Calculations on ordered Ga0.75Al0.25Sb0.25As0.75 (space group P3m1) with HSE06 yield an elastic constant C33 of 149.5 GPa, an elastic constant C44 of 34.38 GPa, a Poisson's ratio (Hill average) of 0.240, a Vickers hardness (empirical estimate) of 6.325 GPa, a longitudinal speed of sound in a polycrystal of 4.971 km/s and a transverse speed of sound in a polycrystal of 2.906 km/s. With PBEsol, we obtain for Hf2 O7 Sc2 (space group C2/m) a hole mass (harmonic mean over directions) of 1.875 m_e. With SOGGA, we obtain for ordered Sc0.25Al0.75N (space group Amm2) (under uniaxial strain of -0.8% in the [010] direction) an energy relative to the unstrained cell of 0.489 meV/atom and a uniaxial stress, positive in tension of -1.664 GPa. With r²SCAN, we obtain for MgZnSi2As4 (space group Pc) a density of 4.110 g/cm³, a mean distance to the nearest neighbour of 2.392 Å, a lattice constant a of 6.545 Å, a lattice constant b of 6.811 Å, a lattice constant c of 10.39 Å and a β of the conventional cell of 129.0 °. Calculations on MgCuInSn (space group P3m1) with LDA yield a density of states within about 0.2 eV of the Fermi level of 0.282 states/eV per atom. Calculations on Au1 Mg1 Si2 Sr1 (space group F222) with PBEsol yield a density of states within about 0.4 eV of the Fermi level of 0.234 states/eV per atom. Calculations on cadmium metatantalate (space group C2/m) with r²SCAN yield a density of 7.889 g/cm³, a mean distance to the nearest neighbour of 1.912 Å, a lattice constant a of 9.972 Å, a lattice constant b of 3.792 Å, a lattice constant c of 7.053 Å and a β of the conventional cell of 115.8 °. With HSE06, we obtain for Au2 Sb1 Sn1 (space group R-3m) a bulk modulus of 83 GPa. Calculations on Sc2 Te1 (space group I4/mmm) ((001) biaxial strain, ε = +3%) with r²SCAN yield a lowest optical phonon at the zone centre (negative if imaginary) of 84.97 cm⁻¹. With WC, we obtain for Si3Ge3N8 (space group Cc) (remark: doubtful: it includes the strain energy of another functional's geometry) an energy of mixing from Si3N4 and Ge3N4 in the P31c structure of -0.084 meV/atom. With HSE06, we obtain for Ga1 Ir2 Zn1 (space group P4/mmm) a volume of 14 Å³ per atom. Calculations on ordered CuGa0.5Al0.5Te2 (space group I-42m) with LDA (remark: doubtful: it includes the strain energy of another functional's geometry) yield a formation energy of -0.2 eV per atom. Calculations on Ca2CdIBr5 (space group Cm) (+2.4% uniaxial strain along [010]) with PET-OMAD-S+D3(BJ) (machine-learned potential) (remark: without LO-TO splitting) yield a highest zone-center phonon frequency of 235 cm⁻¹. With r²SCAN, we obtain for Mg2 S1 Se2 Zn1 (space group P3m1) (remark: without LO-TO splitting) a highest zone-center phonon frequency of 381 cm⁻¹. Calculations on Cs2 I4 Se1 (space group I4/mmm) ((001) biaxial strain, ε = -1.5%) with PBEsol yield an energy relative to the unstrained cell of 0.941 meV/atom and a mean in-plane stress, positive in tension of -0.214 GPa. With optB86b-vdW, we obtain for zinc metatitanate (space group Cmc21) (under uniaxial strain of +3% in the [010] direction) a calculated band gap of 2.2 eV. In experiments on unstrained ZnTiO3 (R-3), the band gap is 3.1 eV. With PET-OMAD-S (machine-learned potential), we obtain for Ga4AlAsSb4 (space group R3m) a formation energy of -0.1 eV per atom. Calculations on Hg4 Mg1 Se4 Te2 Zn1 (space group Cm) (under 2 GPa pressure) with HISS yield a calculated band gap of 1.1 eV. Calculations on Fe2Pt (space group Cmmm) (on the lattice of Fe2Co) with PBEsol+DMFT yield a calculated band gap of 0.0 eV. Calculations on Cd3ZnTe4 (space group P-4m2) with PET-MAD-S 1.6 (machine-learned potential) yield a formation energy of -0.6 eV per atom. With r²SCAN, we obtain for Ga1 Zn3 Zr2 (space group Pmm2) a volume of 17 Å³ per atom. With LDA, we obtain for Cu2 Ni1 Pt1 (space group Pmmm) (remark: doubtful: it includes the strain energy of another functional's geometry) a formation energy of 0.0 eV per atom. With r2SCAN+D4, we obtain for F4 Mg1 Rb1 Tl1 (space group I4mm) ((001) biaxial strain, ε = +1.2%) a volume of 16 Å³ per atom. Calculations on Cu1 Ir1 Pt4 (space group I422) with r²SCAN yield a density of 18.81 g/cm³, a mean distance to the nearest neighbour of 2.563 Å, a lattice constant a of 6.116 Å, a lattice constant c of 4.889 Å and a mean distance from the Pt site to its 15 nearest neighbours of 2.967 Å.